Relaxed structures from a DFT study of Al(EtCp)Cl adsorbed on Al/Ru-terminated RuAl(110)

They can include metastable forms and reference structures, such as a clean host or a free molecule. Learned potentials proposed many of the starting structures, and made any amorphous part.

A slab (Al33C7ClH9Ru32), relaxed in rev-vdW-DF2 with the first 32 atoms held:
82
Lattice="10.3674 0 0 -3.4558 9.7744 0 0 0 25" pbc="T T F"
Ru 0.864 1.222 6
Al 3.456 1.222 6
Ru 6.048 1.222 6
Al 8.639 1.222 6
Al 0 3.665 6
Ru 2.592 3.665 6
Al 5.184 3.665 6
Ru 7.776 3.665 6
Ru -0.864 6.109 6
Al 1.728 6.109 6
Ru 4.32 6.109 6
Al 6.912 6.109 6
Al -1.728 8.553 6
Ru 0.864 8.553 6
Al 3.456 8.553 6
Ru 6.048 8.553 6
Al 0 0 8.116
Ru 2.592 0 8.116
Al 5.184 0 8.116
Ru 7.776 0 8.116
Ru -0.864 2.444 8.116
Al 1.728 2.444 8.116
Ru 4.32 2.444 8.116
Al 6.912 2.444 8.116
Al -1.728 4.887 8.116
Ru 0.864 4.887 8.116
Al 3.456 4.887 8.116
Ru 6.048 4.887 8.116
Ru -2.592 7.331 8.116
Al 0 7.331 8.116
Ru 2.592 7.331 8.116
Al 5.184 7.331 8.116
Ru 0.879 1.206 10.221
Al 3.459 1.241 10.206
Ru 6.032 1.225 10.213
Al 8.653 1.238 10.167
Al 0.005 3.652 10.215
Ru 2.595 3.663 10.213
Al 5.192 3.673 10.234
Ru 7.771 3.669 10.205
Ru -0.857 6.107 10.208
Al 1.723 6.1 10.16
Ru 4.332 6.121 10.231
Al -1.747 8.523 10.215
Ru 6.034 8.546 10.237
Ru 0.844 8.574 10.214
Al 3.441 8.557 10.231
Al 6.924 6.108 10.286
Ru 2.592 0.015 12.268
Ru 7.796 0.082 12.292
Ru 4.307 2.426 12.33
Ru 9.494 2.372 12.296
Al 6.891 2.477 12.329
Al -1.666 4.843 12.292
Ru 0.928 4.927 12.283
Al 3.522 4.885 12.327
Al -0.047 7.347 12.345
Ru 2.505 7.279 12.292
Al 1.742 9.766 12.348
Al 1.71 2.463 12.36
Ru 6.084 4.885 12.44
Al 5.187 7.324 12.36
Al 6.93 9.712 12.37
Ru 7.784 7.292 12.457
Al 3.688 8.366 14.209
H 4.252 2.835 14.389
C 6.846 5.211 14.513
C 7.69 6.428 14.506
C 6.828 7.57 14.51
C 5.462 5.578 14.571
C 5.395 7.103 14.708
H 7.226 4.281 14.942
H -1.683 6.425 14.958
H 7.132 8.517 14.96
H 3.41 5.104 15.063
C 4.531 3.281 15.386
C 4.431 4.799 15.37
H 5.538 2.913 15.629
H 5.096 7.343 15.752
H 3.82 2.849 16.105
Cl 2.877 8.996 16.098
H 4.525 5.152 16.418

A slab (Al33C7ClH9Ru32), relaxed in rev-vdW-DF2 with the first 32 atoms held:
82
Lattice="10.3674 0 0 -3.4558 9.7744 0 0 0 25" pbc="T T F"
Ru 0.864 1.222 6
Al 3.456 1.222 6
Ru 6.048 1.222 6
Al 8.639 1.222 6
Al 0 3.665 6
Ru 2.592 3.665 6
Al 5.184 3.665 6
Ru 7.776 3.665 6
Ru -0.864 6.109 6
Al 1.728 6.109 6
Ru 4.32 6.109 6
Al 6.912 6.109 6
Al -1.728 8.553 6
Ru 0.864 8.553 6
Al 3.456 8.553 6
Ru 6.048 8.553 6
Al 0 0 8.116
Ru 2.592 0 8.116
Al 5.184 0 8.116
Ru 7.776 0 8.116
Ru -0.864 2.444 8.116
Al 1.728 2.444 8.116
Ru 4.32 2.444 8.116
Al 6.912 2.444 8.116
Al -1.728 4.887 8.116
Ru 0.864 4.887 8.116
Al 3.456 4.887 8.116
Ru 6.048 4.887 8.116
Ru -2.592 7.331 8.116
Al 0 7.331 8.116
Ru 2.592 7.331 8.116
Al 5.184 7.331 8.116
Ru 0.877 1.217 10.22
Al 3.467 1.241 10.2
Ru 6.049 1.21 10.215
Al 8.64 1.218 10.226
Al 0.012 3.663 10.211
Ru 2.601 3.669 10.22
Al 5.2 3.661 10.239
Ru 7.785 3.67 10.201
Ru -0.858 6.112 10.215
Al 1.723 6.106 10.159
Ru 4.32 6.097 10.202
Al -1.753 8.524 10.218
Ru 0.841 8.565 10.21
Ru 6.034 8.565 10.203
Al 6.923 6.107 10.287
Al 3.447 8.557 10.269
Al 5.207 7.308 12.202
Ru 2.577 0.028 12.261
Ru -0.836 2.447 12.29
Ru 4.314 2.415 12.329
Al 6.908 2.464 12.284
Al -1.685 4.884 12.286
Ru 0.922 4.953 12.283
Ru 2.509 7.256 12.341
Al 1.728 9.736 12.328
Al 6.912 9.744 12.341
Ru 7.796 0.05 12.418
Al 1.731 2.489 12.355
Al 3.532 4.894 12.368
Al -0.064 7.371 12.355
Ru 6.073 4.867 12.459
Ru 7.736 7.317 12.494
Al 3.77 7.939 14.28
H 4.261 2.654 14.37
C 6.937 5.105 14.511
C 7.721 6.366 14.514
C 6.806 7.46 14.604
C 5.541 5.405 14.663
H 7.386 4.181 14.886
H -1.636 6.395 14.93
C 5.42 6.906 14.941
Cl 7.639 0.245 15.004
H 7.099 8.417 15.039
C 4.699 3.021 15.342
H 3.549 4.844 15.27
H 5.731 2.649 15.406
C 4.593 4.533 15.468
H 5.318 7.021 16.046
H 4.101 2.519 16.118
H 4.772 4.791 16.533

A slab (Al33C7ClH9Ru32), relaxed in rev-vdW-DF2 with the first 32 atoms held:
82
Lattice="10.3674 0 0 -3.4558 9.7744 0 0 0 25" pbc="T T F"
Ru 0.864 1.222 6
Al 3.456 1.222 6
Ru 6.048 1.222 6
Al 8.639 1.222 6
Al 0 3.665 6
Ru 2.592 3.665 6
Al 5.184 3.665 6
Ru 7.776 3.665 6
Ru -0.864 6.109 6
Al 1.728 6.109 6
Ru 4.32 6.109 6
Al 6.912 6.109 6
Al -1.728 8.553 6
Ru 0.864 8.553 6
Al 3.456 8.553 6
Ru 6.048 8.553 6
Al 0 0 8.116
Ru 2.592 0 8.116
Al 5.184 0 8.116
Ru 7.776 0 8.116
Ru -0.864 2.444 8.116
Al 1.728 2.444 8.116
Ru 4.32 2.444 8.116
Al 6.912 2.444 8.116
Al -1.728 4.887 8.116
Ru 0.864 4.887 8.116
Al 3.456 4.887 8.116
Ru 6.048 4.887 8.116
Ru -2.592 7.331 8.116
Al 0 7.331 8.116
Ru 2.592 7.331 8.116
Al 5.184 7.331 8.116
Al 1.711 6.102 10.148
Ru 0.86 1.238 10.201
Al 3.45 1.21 10.227
Ru 6.057 1.213 10.235
Al 0 3.687 10.206
Ru 2.604 3.674 10.192
Al 5.189 3.657 10.216
Ru 7.787 3.654 10.224
Ru -0.877 6.126 10.207
Ru 4.315 6.101 10.204
Al 6.91 6.096 10.196
Ru 6.037 8.546 10.213
Al -1.717 8.563 10.239
Ru 0.865 8.56 10.231
Al 8.636 1.223 10.273
Al 3.467 8.572 10.267
Al -3.4 9.723 12.205
Ru 4.301 2.433 12.302
Al 6.884 2.446 12.331
Al 1.709 2.495 12.261
Al -1.674 4.874 12.322
Ru 6.067 4.887 12.286
Ru 0.915 4.964 12.258
Ru 2.536 7.248 12.298
Ru 7.773 7.247 12.302
Al 5.141 7.323 12.274
Al 1.757 9.772 12.328
Ru 2.583 0.028 12.388
Ru -0.858 2.475 12.413
Al 3.501 4.855 12.355
Al -0.04 7.372 12.359
Ru 7.884 0.04 12.62
C 0.973 0.548 14.23
C 0.45 1.951 14.224
H 7.596 7.436 14.297
Al 3.252 8.386 14.253
H 2.032 0.297 14.49
C 9.392 1.87 14.479
C 6.806 9.463 14.599
C 9.026 0.452 14.666
H 1.058 2.747 14.671
H 8.844 2.652 15.009
C 6.977 8.045 15.036
H 6.001 7.541 15.11
H 8.315 0.205 15.461
H -1.627 8.351 16.294
C -2.641 7.933 16.371
Cl 3.139 8.215 16.38
H 7.811 6.879 16.672
H 7.184 8.477 17.158

A slab (Al33C7ClH9Ru32), relaxed in rev-vdW-DF2 with the first 32 atoms held:
82
Lattice="10.3674 0 0 -3.4558 9.7744 0 0 0 25" pbc="T T F"
Ru 0.864 1.222 6
Al 3.456 1.222 6
Ru 6.048 1.222 6
Al 8.639 1.222 6
Al 0 3.665 6
Ru 2.592 3.665 6
Al 5.184 3.665 6
Ru 7.776 3.665 6
Ru -0.864 6.109 6
Al 1.728 6.109 6
Ru 4.32 6.109 6
Al 6.912 6.109 6
Al -1.728 8.553 6
Ru 0.864 8.553 6
Al 3.456 8.553 6
Ru 6.048 8.553 6
Al 0 0 8.116
Ru 2.592 0 8.116
Al 5.184 0 8.116
Ru 7.776 0 8.116
Ru -0.864 2.444 8.116
Al 1.728 2.444 8.116
Ru 4.32 2.444 8.116
Al 6.912 2.444 8.116
Al -1.728 4.887 8.116
Ru 0.864 4.887 8.116
Al 3.456 4.887 8.116
Ru 6.048 4.887 8.116
Ru -2.592 7.331 8.116
Al 0 7.331 8.116
Ru 2.592 7.331 8.116
Al 5.184 7.331 8.116
Ru 0.866 1.222 10.206
Ru 6.041 1.211 10.242
Al 8.65 1.238 10.164
Al 5.168 3.648 10.221
Al -0.009 3.671 10.217
Ru 2.593 3.667 10.207
Ru 7.766 3.671 10.219
Ru -0.874 6.117 10.219
Al 1.716 6.092 10.163
Ru 4.339 6.103 10.212
Al 6.919 6.105 10.197
Al 3.468 8.547 10.228
Ru 6.061 8.536 10.208
Al -1.712 8.573 10.222
Ru 0.879 8.558 10.237
Al 3.446 1.223 10.29
Ru 7.854 0.051 12.288
Ru 9.437 2.411 12.295
Al 1.672 2.486 12.291
Al 3.487 4.85 12.344
Ru 6.065 4.91 12.286
Ru 0.876 4.958 12.293
Ru 2.572 7.237 12.284
Al 5.167 7.347 12.34
Ru 7.762 7.312 12.288
Al -3.418 9.763 12.32
Al 5.175 0 12.359
Ru 4.272 2.441 12.45
Al 6.842 2.455 12.366
Al -1.707 4.874 12.368
Al -0.027 7.388 12.36
Ru 2.567 0.025 12.46
Al 3.235 8.712 14.2
C 4.869 1.664 14.499
C 3.486 2.035 14.499
C 0.08 9.459 14.503
C 2.638 0.805 14.56
C 4.966 0.16 14.684
H 0.614 1.485 14.94
H -0.194 8.496 14.938
H -2.904 8.656 14.877
H 5.631 2.297 14.958
H 3.126 2.962 14.953
C 1.378 0.839 15.414
H 1.825 9.721 15.729
C -2.677 9.259 15.776
Cl 3.999 8.064 16.101
H 6.748 9.384 16.326
H 1.654 1.359 16.352
H -1.991 8.671 16.403

A slab (Al33C7ClH9Ru32), relaxed in rev-vdW-DF2 with the first 32 atoms held:
82
Lattice="10.3674 0 0 -3.4558 9.7744 0 0 0 25" pbc="T T F"
Ru 0.864 1.222 6
Al 3.456 1.222 6
Ru 6.048 1.222 6
Al 8.639 1.222 6
Al 0 3.665 6
Ru 2.592 3.665 6
Al 5.184 3.665 6
Ru 7.776 3.665 6
Ru -0.864 6.109 6
Al 1.728 6.109 6
Ru 4.32 6.109 6
Al 6.912 6.109 6
Al -1.728 8.553 6
Ru 0.864 8.553 6
Al 3.456 8.553 6
Ru 6.048 8.553 6
Al 0 0 8.116
Ru 2.592 0 8.116
Al 5.184 0 8.116
Ru 7.776 0 8.116
Ru -0.864 2.444 8.116
Al 1.728 2.444 8.116
Ru 4.32 2.444 8.116
Al 6.912 2.444 8.116
Al -1.728 4.887 8.116
Ru 0.864 4.887 8.116
Al 3.456 4.887 8.116
Ru 6.048 4.887 8.116
Ru -2.592 7.331 8.116
Al 0 7.331 8.116
Ru 2.592 7.331 8.116
Al 5.184 7.331 8.116
Ru 0.853 1.227 10.228
Al 3.46 1.233 10.224
Ru 6.05 1.207 10.199
Ru 2.589 3.66 10.224
Al 5.171 3.659 10.243
Ru 7.783 3.677 10.208
Ru -0.861 6.117 10.205
Al 1.745 6.118 10.153
Ru 4.335 6.094 10.209
Al 6.911 6.121 10.206
Ru 0.852 8.545 10.193
Al 3.458 8.535 10.21
Al -1.734 8.559 10.215
Ru 6.035 8.566 10.225
Al 8.642 1.222 10.271
Al -0.015 3.643 10.271
Al 6.854 2.499 12.197
Al 0.025 0.003 12.327
Al 1.703 2.435 12.304
Al 3.491 4.848 12.345
Al -1.679 4.892 12.279
Ru 0.92 4.961 12.301
Ru 6.057 4.971 12.325
Ru 2.548 7.26 12.261
Ru 7.764 7.338 12.29
Al 5.134 7.352 12.325
Al 1.752 9.725 12.26
Ru -0.845 9.773 12.299
Ru 4.32 2.409 12.381
Al -0.035 7.355 12.355
Ru 4.316 9.762 12.425
Ru 9.388 2.411 12.61
H 6.796 4.944 14.115
C 6.463 0.476 14.241
Al 0.272 3.766 14.249
C 5.842 1.835 14.251
C 7.882 0.672 14.48
H 4.764 2.016 14.485
C 6.842 2.779 14.608
C 8.14 2.118 14.658
H 2.468 9.414 14.7
C 6.512 4.195 14.954
H 5.034 9.717 15.02
H 5.427 4.279 15.106
H 8.837 2.419 15.446
H 8.353 4.807 15.982
C 7.27 4.756 16.159
Cl 0.607 3.739 16.36
H 6.919 5.773 16.382
H 7.102 4.125 17.045
